At the LAK on r²SCAN geometries level, a Zn atom (bonded to 4 O; 3.79 Å from the defect) at an O vacancy (charge +2; the missing O was bonded to 1 In and 2 Ga; nearest metals Ga at 2.2 Å, In at 2.5 Å, Ga at 2.7 Å, Ga at 3.2 Å and In at 3.7 Å) in amorphous InGaZnO4 (cooled at 3 K/ps) (remark: such values missed their lab check; a learned potential made the glass; includes a lasting rearrangement of the glass) shows a quadrupole coupling C_Q of ⁶⁷Zn of 9.5 MHz.